Calculated properties

In2TaMoS4 (space group P-6m2) | r2SCAN, for the best-conducting or the mean polarisation | lowest plasmon energy (best-conducting or mean polarization): 9.48 eV
AgNbO<sub>3</sub> (space group Pmc2<sub>1</sub>) | DFT-r2SCAN | calculated bandgap energy: 2.11 eV [experiment: AgNbO3 (phase not stated): band gap 2.9 eV]